First-principles data

Task: estimate the r2SCAN result for Li3TaO4 (P2/c).
Answer: shear modulus 64 GPa and Young's modulus 158 GPa

Q: What does r2SCAN+U give for Fe2Cr3O12 (R-3)?
A: The bulk modulus is 25 GPa.

Q: What does r2SCAN+rVV10 give for the (001) surface of CsCu4S3 (P4/mmm)?
A: The surface energy is 0.49 J/m2.

Task: estimate the r2SCAN+rVV10 result for ReTaO6 (P1).
Answer: formation energy -2.23 eV/atom